Calculated properties

| crystal | space group | system | theory | isotropic ¹¹B hyperfine coupling constant [MHz] | ¹¹B anisotropic hyperfine constant b (A∥ = a + 2b) [MHz] | ¹¹B quadrupolar coupling constant C$_{Q}$ [MHz] | spin density integrated over the atom's Voronoi cell [electrons] |
|---|---|---|---|---|---|---|---|
| BN | F$\bar{4}$3m, cubic | boron interstitial, charge 0, spin 1/2, about C2v symmetry, nucleus: B with 4 N at 1.52 to 1.57 Å, 3.55 Å from the atom with the most spin, mean of 4 alike | PBEsol on HSE06 geometries | 4.84 | 0.83 | 0.25 | 0.005 |